First-principles data

crystal	system	theory	remark	transition-state energy (relative to the separated reactants) [eV]	activation barrier (from the adsorbed state) [eV]
SiOCH, modeled as methylated amorphous SiO2 with 2.8 Si-CH3 and 1.4 OH per nm²	reaction [C2H3O2]* + Ru(EtCp)(dmpd) → dmpd* + [C2H3O2]Ru(EtCp) (Ru(EtCp)(dmpd) = (2,4-dimethylpentadienyl)(ethylcyclopentadienyl)ruthenium) at a full inhibitor layer of acetic acid (bound by AcOH + OH* → C2H3O2* + H2O; 0.7 per nm²), 1.45 nm² cell	rev-vdW-DF2//r²SCAN+rVV10	not checked against measurements; a higher saddle may lie on the way; from a constrained structure, not a true saddle; one patch of a glass that a learned potential made; the slab may have a lower form	3.44	4.06